Simulation summary

At the transition-state theory on RPBE with r2SCAN+rVV10's prefactor level, a single adsorbed gold atom on (110)-oriented molybdenum strained 3% in biaxial tension (remark: not checked against measurements; only a scale, as the barrier is under 3 kT) shows a hopping rate per path in the easiest direction at 400 °C of 5.1e+10 s⁻¹.
At the transition-state theory on RPBE with r2SCAN+rVV10's prefactor level, a V adatom on Cu(110) (remark: the same calculation in r2SCAN+rVV10 missed its lab check on barriers; the adatom is metastable, as it's lower once it enters or rearranges the surface) shows a hopping rate per path in the easiest direction at 25 °C of 4.9e+09 s⁻¹, a hopping rate per path in the easiest direction at 100 °C of 1.7e+10 s⁻¹ and a hopping rate per path in the easiest direction at 250 °C of 6.9e+10 s⁻¹.
According to transition-state theory on r2SCAN+rVV10 with PBEsol's prefactor, a Fe adatom on Pd(111) (remark: this method missed its lab check on barriers; the slab's magnetism may be an artefact) has a hopping rate per path in the easiest direction at 25 °C of 1.3e+10 s⁻¹, a hopping rate per path in the easiest direction at 100 °C of 4e+10 s⁻¹ and a hopping rate per path in the easiest direction at 250 °C of 1.4e+11 s⁻¹.
According to transition-state theory on r2SCAN+rVV10, an isolated Zr adatom on single-layer MoTe2 (remark: this method missed its lab check on barriers) has a hopping rate per path in the easiest direction at 25 °C of 280000 s⁻¹, a hopping rate per path in the easiest direction at 100 °C of 8.3e+06 s⁻¹, a hopping rate per path in the easiest direction at 250 °C of 4e+08 s⁻¹ and a hopping rate per path in the easiest direction at 400 °C of 3.4e+09 s⁻¹.